Computed values

With r2SCAN+rVV10, we obtain for Ti<sub>2</sub>CoCu (110) in P4mm, no. 99 (8.6 Å film) (remark: doubtful) an electronic DOS in a window of about ±0.2 eV centered on the Fermi energy of 0.924 states/eV per atom, a spin polarization near the Fermi level of -18.53 % and a largest atomic spin magnetic moment of 1.463 Bohr magnetons.

Calculations on D024 ZrPt<sub>3</sub> (0001) in P6<sub>3</sub>/mmc, no. 194 (11.5 Å film) with SG4 yield an electronic DOS in a window of about ±0.2 eV centered on the Fermi energy of 0.558 states/eV per atom.

Calculations on Zr<sub>8</sub>N<sub>3</sub>O<sub>2</sub> (110) in C2/m, no. 12 (16.5 Å film) with WC yield an electronic DOS in a window of about ±0.2 eV centered on the Fermi energy of 0.622 states/eV per atom.

With HSE06, we obtain for Sc<sub>3</sub>Hf<sub>4</sub>Zr<sub>4</sub> (001) in Immm, no. 71 (17.4 Å film) an electronic DOS in a window of about ±0.2 eV centered on the Fermi energy of 0.910 states/eV per atom.

With PBEsol, we obtain for AgAl<sub>6</sub> (101) in I4/mmm, no. 139 (8.6 Å film) an electronic DOS in a window of about ±0.2 eV centered on the Fermi energy of 0.420 states/eV per atom.

With LDA, we obtain for the (101) surface of θ-Al2Cu in I4/mcm (9.4 Å film) an electronic DOS in a window of about ±0.2 eV centered on the Fermi energy of 0.408 states/eV per atom.

With TM, we obtain for a (001)-oriented film of TaSn (about 11 Å thick, with Pb for the outermost Sn) an electronic DOS in a window of about ±0.2 eV centered on the Fermi energy of 0.479 states/eV per atom.

Calculations on a (110) film of NbRhAl2 (about 8 Å thick (on the ordered crystal's own axes), with Ru for the outermost Al) with HSE06 yield an electronic DOS in a window of about ±0.2 eV centered on the Fermi energy of 0.561 states/eV per atom.

With r²SCAN, we obtain for Heusler ScPd<sub>2</sub>In (110) (9.2 Å film) an electronic DOS in a window of about ±0.2 eV centered on the Fermi energy of 0.450 states/eV per atom.

Calculations on Ti<sub>2</sub>NbIn (110) in Fm-3m, no. 225 (11.6 Å film) with vdW-DF-cx yield an electronic DOS in a window of about ±0.2 eV centered on the Fermi energy of 1.174 states/eV per atom.

Calculations on a (10-10) film of PrCd2 (about 9 Å thick, with In for the outermost Cd) with PBEsol yield an electronic DOS in a window of about ±0.2 eV centered on the Fermi energy of 2.932 states/eV per atom, a spin polarization near the Fermi level of 68.61 % and a largest atomic spin magnetic moment of 2.230 Bohr magnetons.

Calculations on LaCoGe<sub>2</sub> (001) in Cmcm, no. 63 (12.6 Å film) with LDA yield an electronic DOS in a window of about ±0.2 eV centered on the Fermi energy of 0.824 states/eV per atom.

Calculations on W<sub>5</sub>Mo<sub>7</sub> (100) in C2/m, no. 12 (20.0 Å film) with r²SCAN yield an electronic DOS in a window of about ±0.2 eV centered on the Fermi energy of 0.588 states/eV per atom.

With LDA, we obtain for HfCu<sub>2</sub> (11-20) in P6/mmm, no. 191 (12.7 Å film) an electronic DOS in a window of about ±0.2 eV centered on the Fermi energy of 0.683 states/eV per atom.

With HISS, we obtain for an ultrathin sheet of 2H-niobium ditelluride (2 layers) an electronic DOS in a window of about ±0.2 eV centered on the Fermi energy of 0.785 states/eV per atom.

With PBEsol, we obtain for a (110) film of MgCo3Al2 (about 8 Å thick) an electronic DOS in a window of about ±0.2 eV centered on the Fermi energy of 1.135 states/eV per atom, a spin polarization near the Fermi level of -61.10 % and a largest atomic spin magnetic moment of 0.863 Bohr magnetons.